Simulation summary

r²SCAN+rVV10 run on cation-deficient wurtzite GaN with 4.17% of cation sites vacant to compensate Zr on 12.5% of cation sites, stress-free, one quasi-random Ga40Zr6N48 cell finished: mean Born effective charge of Ga, ⊥ c = 2.69 e, mean Z*33 of Ga (3 ∥ c) = 2.81 e, mean Born effective charge of Zr, ⊥ c = 3.89 e, mean Z*33 of Zr (3 ∥ c) = 4.39 e, mean Born effective charge of N, ⊥ c = -2.73 e, mean Z*33 of N (3 ∥ c) = -2.89 e
RPBE on rescaled PBEsol geometries run on Mo (molybdenum) (Im-3m, cubic), (100)-oriented surface, unreconstructed (remark: not checked against measurements) finished: workfunction = 3.7 eV [measured: work function 4.53 eV (bcc, single crystal, (100) face)]